Compound & Space group & Case & Functional & Result \\
\hline
Bi3Ca5O12 & P-62m & - & r²SCAN & elastic tensor component C11 170 GPa; elastic tensor component C12 68.1 GPa; elastic tensor component C13 63.2 GPa; elastic tensor component C33 238 GPa; elastic tensor component C44 57.6 GPa \\
half-Heusler BiCuMg & - & - & r²SCAN & DOS at the Fermi level 0.15 per eV per atom \\
Ga2NiY & Cmmm & - & r²SCAN & Y 4d PDOS per atom integrated over occupied states 2.0; occupied Y 4d band center relative to the Fermi level -2.30 eV; Ni 3d PDOS per atom integrated over occupied states 8.8; occupied Ni 3d band center relative to the Fermi level -2.05 eV; Ga 4s PDOS per atom integrated over occupied states 1.1; occupied Ga 4s band center relative to the Fermi level -6.79 eV \\
Co2PS3 & P21 & - & r²SCAN & Co 3d PDOS at E_F (states/eV/Co atom) 0.38; P 3p PDOS at E_F (states/eV/P atom) 0.078; S 3p PDOS at E_F (states/eV/S atom) 0.11 \\
AlZnPt2Ni2Ti2 & P-4m2 & - & r²SCAN & Zn 3d PDOS per atom integrated over occupied states 10; occupied Zn 3d band center relative to the Fermi level -7.51 eV; Al 3p PDOS per atom integrated over occupied states 2.6; occupied Al 3p band center relative to the Fermi level -4.07 eV \\
Zn2Au2Ag3 & Immm & - & r²SCAN & average net Bader charge per Ag atom 0.01 e; average net Bader charge per Au atom -0.40 e; average net Bader charge per Zn atom 0.38 e \\
Ga5Ba3 & P63/mmc & - & r²SCAN & reflectivity (450 nm) 52 %; reflectivity (550 nm) 53 %; reflectivity (633 nm) 52 %; reflectivity (650 nm) 51 % \\
Zn8Au2Rh & C2/m & - & r²SCAN & elastic tensor component C11 100 GPa; elastic tensor component C12 79.0 GPa; elastic tensor component C13 109 GPa; elastic tensor component C22 173 GPa; elastic tensor component C23 71.4 GPa; elastic tensor component C33 147 GPa \\
RuSrRa2O6 & Fm-3m & 99Ru nuclear gamma resonance (NGR) spectrum & r²SCAN & Ru Mössbauer shift δ (w.r.t. Ru metal) 0.35 mm/s; Ru quadrupole interaction eQV_zz -0.50 mm/s; V_zz(Ru) -6.50 ×10²¹ V/m²; quadrupole asymmetry parameter for ruthenium 0.00 \\
Zn4Ca3Ge4 & Immm & - & r²SCAN & CIE 1976 lightness 75; color coordinate a* -2; CIELAB yellow-blue coordinate b* -5; chroma C* 6 \\
SnCr2MgSe6 & R3 & - & r²SCAN & formation energy per atom -0.77 eV per atom \\
CeLi2Cs2S4 & C2/m & - & r2SCAN+rVV10 & atomic volume 26.1 Å3/atom \\
Zn5Ag4 & I4/mmm & - & r²SCAN & Ag 4d PDOS at E_F (states/eV/Ag atom) 0.035; Zn 3d PDOS at E_F (states/eV/Zn atom) 0.005 \\
C8H4FN3O3 & P-1 & - & HSE & theoretical lowest direct bandgap 3.20 eV; theoretical band gap with SOC 3.09 eV \\
C10H8N2O6V2Zn & P-1 & - & r2SCAN+rVV10 & Pugh's ratio B/G 1.96; longitudinal elastic wave velocity (v_l) 4.16 km/s; transverse wave speed c_T 2.29 km/s; average acoustic velocity 2.55 km/s; Debye temperature (Θ_D) 347 K; κ_ph,min 1.0 W/mK \\
In4CuPdSc2 & Amm2 & - & r²SCAN & DOS at the Fermi level 0.36 per eV per atom \\